DFT results

compound	symmetry	case	method	p-orbital spin population in the atom's PAW sphere [electrons]
monoclinic HfO₂	-	scandium–carbon complex (Sc_Hf–C_O), charge 0, spin 1/2, on the O site with 3 Hf at a mean 2.08 Å, about C1 symmetry, nucleus: O with 4 Hf at 2.16 to 2.24 Å, 2.64 Å from the atom with the most spin	HSE06	0.021
alpha-Al2O3	R-3c	La on Al's site next to Mg on Al's site, charge 0, spin 1/2, about C1 symmetry, nucleus: O with 4 Al at 1.85 to 1.98 Å, 2.58 Å from the atom with the most spin	HSE06	0.018